tetragonal CaPt5As [P4/mmm] was studied in r²SCAN, where its reflectance (450 nm) equals 60 %, its reflectance (550 nm) equals 61 %, its reflectance (633 nm) equals 58 % and its reflectance (650 nm) equals 58 %. Within r²SCAN, monoclinic IrPt5Zn6 [P2/m] is found to have a reflectance (450 nm) of 51 %, a reflectance (550 nm) of 57 %, a reflectance (633 nm) of 60 % and a reflectance (650 nm) of 61 %. Within r²SCAN+rVV10, monoclinic Y4SbAs2Se [P2/m] is found to have a reflectance (450 nm) of 34 %, a reflectance (550 nm) of 32 %, a reflectance (633 nm) of 30 % and a reflectance (650 nm) of 30 %. hexagonal La2Cu6P3 [P-62m] was studied in r²SCAN, where its reflectance (450 nm) equals 45 %, its reflectance (550 nm) equals 44 %, its reflectance (633 nm) equals 43 % and its reflectance (650 nm) equals 42 %. hexagonal Zr3Pd2CuZn3 [P-62m] was studied in r²SCAN, where its reflectance (450 nm) equals 54 %, its reflectance (550 nm) equals 59 %, its reflectance (633 nm) equals 61 % and its reflectance (650 nm) equals 61 %. Mg3Ga8 [Immm] was studied in r²SCAN, where its reflectance (450 nm) equals 69 %, its reflectance (550 nm) equals 64 %, its reflectance (633 nm) equals 63 % and its reflectance (650 nm) equals 63 %. Within r²SCAN, cubic ScNiCu4 [F-43m] is found to have a reflectance (450 nm) of 44 %, a reflectance (550 nm) of 62 %, a reflectance (633 nm) of 70 % and a reflectance (650 nm) of 69 %. Within r²SCAN, Cu5Sb [Cmmm] is found to have a reflectance (450 nm) of 51 %, a reflectance (550 nm) of 59 %, a reflectance (633 nm) of 60 % and a reflectance (650 nm) of 64 %. monoclinic Sb2AsP [Pm] was studied in r²SCAN+rVV10, where its reflectance (450 nm) equals 69 %, its reflectance (550 nm) equals 63 %, its reflectance (633 nm) equals 63 % and its reflectance (650 nm) equals 63 %. Within r²SCAN, orthorhombic AgAu5Zn2 [Pbam] is found to have a reflectance (450 nm) of 50 %, a reflectance (550 nm) of 60 %, a reflectance (633 nm) of 82 % and a reflectance (650 nm) of 84 %. orthorhombic Ba6Ag2Zn [Fmmm] was studied in r²SCAN+rVV10, where its reflectance (450 nm) equals 40 %, its reflectance (550 nm) equals 49 %, its reflectance (633 nm) equals 56 % and its reflectance (650 nm) equals 58 %. Within r²SCAN, tetragonal CuAu2Zn [I-4m2] is found to have a reflectance (450 nm) of 47 %, a reflectance (550 nm) of 69 %, a reflectance (633 nm) of 85 % and a reflectance (650 nm) of 87 %.